Computed values

reaction Rh(hfac)(CO)2* → Rh(CF3C(O)CC(CF3)O)(CO)2* + H* on Rh(211) precovered with 1.1 hfac per nm², 1.78 nm² cell, hfac: hexafluoroacetylacetonate
functional: harmonic transition-state theory on RPBE//rev-vdW-DF2
remark: a lower path, on which other bonds change too, may exist; may be too fast, as any rise to the separated fragments isn't counted; the reactant is unbound in this method, so this means little
log10 of the forward rate coefficient in s⁻¹ at 200 °C: -4.0
log10 of the forward rate coefficient in s⁻¹ at 300 °C: -0.8
log10 of the forward rate coefficient in s⁻¹ at 400 °C: 1.4

reaction SiH4* → SiH3* + H* on Si-terminated tetragonal MoSi2(112) precovered with 3.6 (Cp) per nm², 1.65 nm² cell
functional: harmonic transition-state theory on optB88-vdW//rev-vdW-DF2
remark: the same calculation in rev-vdW-DF2 missed its lab check on clean surfaces' barriers; the barrier may be too high, as the path starts above the reactants' lowest state; the layer rearranges into a higher form than its reference, and a lower one may exist; the search may have missed a lower arrangement of the layer
log10 of the forward rate coefficient in s⁻¹ at 200 °C: -0.3
log10 of the forward rate coefficient in s⁻¹ at 300 °C: 1.7
log10 of the forward rate coefficient in s⁻¹ at 400 °C: 3.0
log10(sr) at 300 °C, with sr the reactive sticking coefficient without blocking by the layer: -10.1

reaction Al(CH3CH(CH2)CH3)2(Me-amd)* → Al(CH3CH(CH2)CH3)(Me-amd)* + CH3CH(CH2)CH3* on Al-terminated NiAl(100), Me-amd: N,N'-dimethylacetamidinate
functional: harmonic transition-state theory on RPBE//rev-vdW-DF2
remark: the saddle is mainly another motion than the bond's breaking
log10 of the forward rate coefficient in s⁻¹ at 200 °C: 10.8
log10 of the forward rate coefficient in s⁻¹ at 300 °C: 11.1
log10 of the forward rate coefficient in s⁻¹ at 400 °C: 11.4
log₁₀(k_−1/s⁻¹), reverse step, per site with θ = 1 for each reacting adsorbate, T = 300 °C: 0.3
log₁₀ of the surface reaction probability per collision from the gas phase at 300 °C: -5.2

the reaction Ru(Cp)* + H* → Ru* + CpH* on Ru(10-15)
functional: harmonic transition-state theory on r2SCAN+rVV10//rev-vdW-DF2
remark: the same calculation in rev-vdW-DF2 missed its lab check on barriers; an adsorbate's ring lies on the surface, and has nearly left its metal; the saddle is only one stage's, and another may be higher; the barrier may be far too high, as the path may not begin at the reactant's lowest pose; DFT didn't follow the whole path
lg(kf/s⁻¹) at 200 °C, site-normalised, unit coverages: -5.2
lg(kf/s⁻¹) at 300 °C, site-normalised, unit coverages: -2.0
lg(kf/s⁻¹) at 400 °C, site-normalised, unit coverages: 0.2

decomposition of SiH₂I* to SiHI* and H* on the Sc/Si-terminated (010) surface of ScSi indexed with c < a < b
functional: harmonic transition-state theory on rev-vdW-DF2
remark: this method missed its lab check on barriers; a bond is so stretched that an adsorbate may be little more than its pieces; the barrier may be far too high, as the path may not begin at the reactant's lowest pose; only an estimate, as no saddle converged; a reactant or product has no intact minimum
log10 of the forward rate coefficient in s⁻¹ at 200 °C: 10.5
log10 of the forward rate coefficient in s⁻¹ at 300 °C: 10.9
log10 of the forward rate coefficient in s⁻¹ at 400 °C: 11.3

scission of surface-bound HCOOH into surface-bound HCO and OH on Ir(100)
functional: harmonic transition-state theory on RPBE//rev-vdW-DF2
log10 of the forward rate coefficient in s⁻¹ at 200 °C: 6.7
log10 of the forward rate coefficient in s⁻¹ at 300 °C: 7.6
log10 of the forward rate coefficient in s⁻¹ at 400 °C: 8.2
log₁₀(k_−1/s⁻¹), reverse step, per site with θ = 1 for each reacting adsorbate, T = 300 °C: 6.0
log₁₀ of the surface reaction probability per collision from the gas phase at 300 °C: -7.4

the reaction CH3O* → HCHO* + H* on Al/Cu-terminated θ-CuAl2(101)
functional: harmonic transition-state theory on rev-vdW-DF2
remark: this method missed its lab check on barriers
log10 of the forward rate coefficient in s⁻¹ at 200 °C: -4.2
log10 of the forward rate coefficient in s⁻¹ at 300 °C: -1.3
log10 of the forward rate coefficient in s⁻¹ at 400 °C: 0.7
log₁₀(k_−1/s⁻¹), reverse step, per site with θ = 1 for each reacting adsorbate, T = 300 °C: 4.6

reaction of 1,3-cyclohexadiene (chd*) to cyclo[CH₂CHCHCHCHCH]* + H* on CH₂CHCHCH₂-covered Mo(110) with 1.8 CH₂CHCHCH₂ per nm², 1.12 nm² cell, chd: 1,3-cyclohexadiene
functional: harmonic transition-state theory on rev-vdW-DF2
remark: this method missed its lab check on clean surfaces' barriers; the layer has a lower arrangement that the search missed; may be too fast, as any rise to the separated fragments isn't counted
log10 of the forward rate coefficient in s⁻¹ at 200 °C: 12.1
log10 of the forward rate coefficient in s⁻¹ at 300 °C: 12.3
log10 of the forward rate coefficient in s⁻¹ at 400 °C: 12.4

reaction Al(CH3)3* → Al(CH3)2* + CH3* on Al-terminated RuAl(100) precovered with 3.1 (Cp) per nm², 1.61 nm² cell
functional: harmonic transition-state theory on optB88-vdW//rev-vdW-DF2
remark: the same calculation in rev-vdW-DF2 missed its lab check on clean surfaces' barriers; the barrier may be far too high, as the path may not begin at the reactant's lowest pose
log10 of the forward rate coefficient in s⁻¹ at 200 °C: -7.9
log10 of the forward rate coefficient in s⁻¹ at 300 °C: -4.8
log10 of the forward rate coefficient in s⁻¹ at 400 °C: -2.6
log10(sr) at 300 °C, with sr the reactive sticking coefficient without blocking by the layer: -15.4